First-principles data

crystal  space group  case  method  remark  result
monoclinic (P21/c) HfO2 with Y on 6.25% of the cation sites and compensating vacancies on 1.56% of the O sites  -  clamped to the polar phase's (111) plane at +1% biaxial strain, in its own lowest orientation, one quasi-random Hf30Y2O63 cell  LDA  not checked against measurements  calculated band gap (counting any defect levels) 3.4 eV
alpha-quartz silicon dioxide  P3$_2$21, #154  point defect Ge$_{Si}$, lowest-energy configuration for each charge state  HSE  not checked against measurements  change in formation energy at a hydrostatic volume change of -1.5% (charge 0) 5 meV; change in formation energy at a hydrostatic volume change of +1.5% (charge 0) -3 meV; change in formation energy at -2% biaxial strain in the (001) plane (charge 0) 12 meV; change in formation energy at +2% biaxial strain in the (001) plane (charge 0) -4 meV; change in formation energy at -1% strain under uniaxial stress along [100] in the most favourable orientation (charge 0) -3 meV; change in formation energy at +1% strain under uniaxial stress along [100] in the most favourable orientation (charge 0) -5 meV
one Ni atom on free-standing monolayer graphene with a V2 defect singly H-terminated at all 4 rim sites  -  -  RPBE on r2SCAN+rVV10 geometries  the same calculation in r2SCAN+rVV10 missed its lab check  binding energy (at its deepest site, against the free atom, positive if bound) 1.44 eV; energy relative to the free atom (at the transition state for passing through) -0.81 eV; energy relative to an adatom on the pristine sheet (at its deepest site) -0.69 eV; energy relative to an adatom on the pristine sheet (at the transition state for passing through) -0.06 eV
LaPt$_4$In  F$\bar{4}$3m, #216  r2SCAN-relaxed structure  LAK + Boltzmann transport with a constant relaxation time  the same calculation in r2SCAN missed its lab check on Hall coefficients for a constant mean free path; the mean Hall coefficient's sign depends on the scattering that is assumed  ordinary weak-field Hall coefficient at 295 K (negative if electron-like) 3.13 ×10⁻¹⁰ m³/C